DFT results

## HfNbN2 (P63/mmc)
optPBE-vdW results
computed energy gap: 0.00 eV

## Ba₂GeSe₄ (P2₁/m, No. 11)
PET-OMAD-S (machine-learned potential) results
heat of formation: -1.35 eV per atom

## AlGaGeRb₂Si (Cm, No. 8)
r2SCAN-L results
remark: doubtful
conduction-band effective mass: 0.28 m₀

## CdSnS2 (C2/m), -1.2% biaxial strain in the (001) plane
HSE06 results
computed direct gap E_g,dir: 1.199 eV

## Te2As2S (R-3m)
LDA results
single-crystal elastic constant C33: 42.94 GPa
single-crystal elastic constant C44: 19.01 GPa
Hill-averaged Poisson ratio: 0.238

## cubic BaFeO₃
r2SCAN-L results
D(E) averaged from about 0.2 eV below to about 0.2 eV above E_F: 0.229 states/eV per atom
spin polarization near the Fermi level: -11.07 %
largest local spin magnetic moment μ_spin: 2.972 μ_B

## LiNaAlGaS4 (I-4)
r2SCAN results
heat of formation: -1.30 eV per atom

## InLiSn (F-43m, No. 216)
PET-OMat-S (machine-learned potential) results
heat of formation: -0.12 eV per atom

## NiPd₂Ta (P4/mmm, No. 123), -2.4% equibiaxial strain in (001)
EAM (force field) results
remark: doubtful: it relaxed to a cell whose proportions differ from the given one's by over 8%; without LO-TO splitting
highest optical phonon frequency at Γ: 254 1/cm

## ZnHfO3 (R-3)
PBEsol results
Voigt–Reuss–Hill shear modulus: 39.80 GPa
VRH Young's modulus: 110.7 GPa
single-crystal elastic constant C11: 298.6 GPa
single-crystal elastic constant C12: 167.6 GPa
single-crystal elastic constant C13: 101.2 GPa

## AgBr₆Fr₂Lu (Fm-3m, No. 225)
PET-MAD-S 1.6 (machine-learned potential) results
heat of formation: -1.88 eV per atom

## SnTi2Se6 (R-3)
rev-vdW-DF2 results
heat of formation: -0.82 eV per atom